Within r2SCAN, monoclinic In5YO9 (Cm) is found to have an average distance from Y to its 6 nearest neighbors of 2.283 angstrom and an average distance from In to its 6 nearest neighbors of 2.236 angstrom.